First-principles data

Crystal	Symmetry	Theory	c-axis hole mass mh,c [m₀]	Hole mass along the b-axis [m₀]	a-axis hole effective mass [m₀]
Ra2MgAs2	Ibam	r2SCAN+rVV10	0.31	0.56	1.0